Calculated properties

crystal, symmetry, case, method, theoretical gap between filled and empty levels [eV], net spin moment of the cell [μB], largest spin moment on one atom [μB]
monoclinic Al2Ga3InN6, #8, "Mn replacing Al (site 1 of 2), Mn doping level: 16.7%", hybrid DFT (HSE06), 1.592, 4, 3.345
orthorhombic Ti2HfBa3O9, #25, "vanadium replacing Ti, 1 out of 4", hybrid DFT (HSE06), 2.644, 1, 0.972